HSEsol predicts that AuPd4 (Immm, orthorhombic) has a D(E) averaged from about 0.2 eV below to about 0.2 eV above E_F of 0.944 states/eV per atom. r2SCAN meta-GGA predicts that RhSnZn (F-43m, cubic) (at the lattice parameters of AgZnSn) has a D(E) averaged from about 0.2 eV below to about 0.2 eV above E_F of 0.550 states/eV per atom, a Fermi-surface average of v_F of 7.827 10⁵ m/s, a ħω_p (directional average) of 6.789 eV and an orientation-averaged ρλ product of 9.174 10⁻¹⁶ Ω m². r2SCAN+SOC gives CaSiZn (C2/m, monoclinic) (at the lattice parameters of CaZnAl) a D(E) averaged from about 0.2 eV below to about 0.2 eV above E_F of 0.258 states/eV per atom. DFT-LDA gives In2Ni (Fm-3m, cubic) a D(E) averaged from about 0.2 eV below to about 0.2 eV above E_F of 0.418 states/eV per atom and a Fermi-surface average of v_F of 10.12 10⁵ m/s. HSE06+D3(BJ) predicts that CdI2-type Te2Ti has a D(E) averaged from about 0.2 eV below to about 0.2 eV above E_F of 0.309 states/eV per atom and a Fermi-surface average of v_F of 5.581 10⁵ m/s. r2SCAN meta-GGA gives C3GeSi4 (P-43m, cubic) ((001) biaxial strain, ε = +0.8%) a D(E) averaged from about 0.2 eV below to about 0.2 eV above E_F of 0.108 states/eV per atom, an elastic strain energy of 1.617 meV/atom and a direction-averaged in-plane stress σ_ip (positive for tension) of 2.536 GPa. HSE12 predicts that AuCuZr2 (I4/mmm, tetragonal) has a D(E) averaged from about 0.2 eV below to about 0.2 eV above E_F of 0.856 states/eV per atom and a Fermi-surface average of v_F of 5.241 10⁵ m/s. vdW-DF gives AuIr4Lu (F-43m, cubic) a D(E) averaged from about 0.2 eV below to about 0.2 eV above E_F of 1.093 states/eV per atom. MS-PBEl gives MoPt (Pmma, orthorhombic) ((010) biaxial strain, ε = -1.6%) a D(E) averaged from about 0.2 eV below to about 0.2 eV above E_F of 0.689 states/eV per atom, a Fermi-surface average of v_F of 3.758 10⁵ m/s, an elastic strain energy of 16.72 meV/atom and a direction-averaged in-plane stress σ_ip (positive for tension) of -10.93 GPa. DFT-LDA gives CuO4Sr2 (I4/mmm, tetragonal) a D(E) averaged from about 0.2 eV below to about 0.2 eV above E_F of 0.635 states/eV per atom. DFT-LDA gives Al2NiTi (Cmcm, orthorhombic) a D(E) averaged from about 0.2 eV below to about 0.2 eV above E_F of 0.550 states/eV per atom. DFT (PBEsol) predicts that SnSi4 (C2/m) (on the lattice of GeSi4) has a D(E) averaged from about 0.2 eV below to about 0.2 eV above E_F of 0.045 states/eV per atom. revTPSS gives Cu3GaTi2 (P4/mmm, tetragonal) (remark: doubtful) a D(E) averaged from about 0.2 eV below to about 0.2 eV above E_F of 0.628 states/eV per atom. rMS-RPBEl gives LaInC (P4/nmm) (remark: doubtful) a D(E) averaged from about 0.2 eV below to about 0.2 eV above E_F of 0.550 states/eV per atom. r2SCAN meta-GGA predicts that AgBaO2 (Cmcm, orthorhombic) (at the lattice parameters of BaRhO2) has a D(E) averaged from about 0.2 eV below to about 0.2 eV above E_F of 0.600 states/eV per atom. SCAN+rVV10 gives GaGeMo4 (P4/mmm, tetragonal) a D(E) averaged from about 0.2 eV below to about 0.2 eV above E_F of 0.662 states/eV per atom.